{"compound": "Bi3SbSeTe5", "space_group": "Cm", "method": "r²SCAN+D4", "effective mass of electrons [m0]": 0.12}
{"compound": "LaZrTaO6", "space_group": "P42nm", "method": "SevenNet-l3i5 (machine-learned potential)", "E_form [eV per atom]": -3.18}